Simulation summary

* orthorhombic BaLaAuSi3 (Amm2, #38), As(Si) (site 1 of 6), on 1 of 12 sublattice sites: LDA DOS within ~0.4 eV of EF 0.497 states/eV per atom
* tetragonal molybdenum monoboride, (110) surface plane, 5.5 Å thick film: LDA DOS within ~0.4 eV of EF 0.559 states/eV per atom
* cubic Ti4Co7Ge6 (Im-3m, #229): PBE DOS within ~0.4 eV of EF 0.670 states/eV per atom
* Ti2PdZn (P4/mmm), under +2% of biaxial strain in the (001) plane: PBE DOS within ~0.4 eV of EF 1.124 states/eV per atom